Computed values

PET-OMat-S (machine-learned potential) gives a Sr-for-Ba substitution in orthorhombic BaPdAuGe₂ (#67) (on 1 of 6 sublattice sites) an energy of substitution of -0.09 eV.
PBEsol gives a Co-for-Pd substitution in orthorhombic PdAg₅ (#65) (on 1 of 6 sublattice sites) (remark: doubtful) an energy of substitution of 1.73 eV.